DFT results

OsPt4Ni3 (No. 139); MACE-MPA-0 (machine-learned potential); formation energy per atom 0.00 eV atom⁻¹
LaYSbP (No. 160); WC (remark: doubtful: it includes the strain energy of another functional's geometry); formation energy per atom -1.40 eV atom⁻¹
HfIrCuIn (No. 216); WC; formation energy per atom -0.43 eV atom⁻¹
MoVGaC (P-3m1); HSE06 (remark: doubtful: it includes the strain energy of another functional's geometry); formation energy per atom -0.38 eV atom⁻¹
WFe2Pt (No. 119); HSE06 (remark: doubtful: it includes the strain energy of another functional's geometry); formation energy per atom 0.04 eV atom⁻¹
SnNi4S4 (No. 121); r2SCAN+rVV10; formation energy per atom -0.18 eV atom⁻¹
CdSiO3 (No. 148); SevenNet-0 (machine-learned potential); formation energy per atom -2.01 eV atom⁻¹; vs measured: CdSiO3 (phase not stated): formation enthalpy = -2.465 eV/atom (298 K)
Hg3SnPb2As3Sb3 (No. 8); optB88-vdW (remark: doubtful: it includes the strain energy of another functional's geometry); formation energy per atom 0.07 eV atom⁻¹
Pd2AuIn (No. 123); GGA-PBEsol; formation energy per atom -0.46 eV atom⁻¹
BaPbO2 (P4/mmm); HSE06; formation energy per atom -1.69 eV atom⁻¹
RbCrSe2O8 (No. 147); r²SCAN; formation energy per atom -1.33 eV atom⁻¹
Ni3CuAl4 (No. 10); r²SCAN; formation energy per atom -0.51 eV atom⁻¹
Cu4CdHgI8 (Amm2); r2SCAN+D3(BJ) (remark: doubtful: it includes the strain energy of another functional's geometry); formation energy per atom -0.51 eV atom⁻¹
Bi4Sb3Se (No. 6); HSE06 (remark: doubtful: it relaxed to a cell whose proportions differ from the given one's by over 8%); formation energy per atom -0.01 eV atom⁻¹
BaSrMgGa2Bi4 (No. 8); mBEEF (remark: doubtful: it includes the strain energy of another functional's geometry); formation energy per atom -0.51 eV atom⁻¹
Sn7S5Se2 (No. 166); TM (remark: doubtful: it includes the strain energy of another functional's geometry); formation energy per atom -0.48 eV atom⁻¹
Pt5Ni3 (No. 65); GGA-PBEsol; formation energy per atom -0.07 eV atom⁻¹
W8Pt (I4/mmm); GGA-PBEsol; formation energy per atom 0.10 eV atom⁻¹
C4F4S3 (No. 2); HSE06+D3(BJ); formation energy per atom -0.50 eV atom⁻¹
LiTiRhPb (No. 216); rVV10; formation energy per atom -0.34 eV atom⁻¹
Ir8Ge (No. 139); r²SCAN (remark: doubtful: it includes the strain energy of another functional's geometry); formation energy per atom 0.11 eV atom⁻¹
Au4Cu3In (No. 139); PET-OMAD-S (machine-learned potential); formation energy per atom -0.07 eV atom⁻¹
VFeGaC (P63mc); r2SCAN+rVV10; formation energy per atom -0.26 eV atom⁻¹
CoNi5In2 (No. 139); optB88-vdW (remark: doubtful: it includes the strain energy of another functional's geometry); formation energy per atom 0.09 eV atom⁻¹